First-principles data

CuCoO2 in P42/mmc by r2SCAN+U -> modulus of elasticity in shear 28 GPa, E-modulus 79 GPa
MgSi5C5 in P3m1 by r²SCAN -> modulus of elasticity in shear 171 GPa, E-modulus 397 GPa
AgCuSb2Se4 in P-1 by r²SCAN -> modulus of elasticity in shear 13 GPa, E-modulus 34 GPa
Li3NbO4 in I-43m by r2SCAN+rVV10 -> modulus of elasticity in shear 67 GPa, E-modulus 166 GPa
Li2MgSc4Si8O24 in C2/m by r²SCAN -> modulus of elasticity in shear 57 GPa, E-modulus 139 GPa
WMoTe2S2 in Pmc2_1 by r2SCAN+rVV10 -> modulus of elasticity in shear 38.3 GPa, E-modulus 92.1 GPa
Na4AgAu in P4/mcc by r²SCAN -> modulus of elasticity in shear 10 GPa, E-modulus 27 GPa
Hf3W2Si3B in P6_3/mcm by r²SCAN -> modulus of elasticity in shear 136 GPa, E-modulus 336 GPa
Ba3ZrS5 in P4/mmm by r2SCAN+rVV10 -> modulus of elasticity in shear 30 GPa, E-modulus 77 GPa
CoSbSe in P2_13 by r2SCAN+rVV10 -> modulus of elasticity in shear 88 GPa, E-modulus 210 GPa
ScAlCTe in Pna2_1 by r²SCAN -> modulus of elasticity in shear 32 GPa, E-modulus 84 GPa
LiZnTiVN4 in Pc by r²SCAN -> modulus of elasticity in shear 56 GPa, E-modulus 146 GPa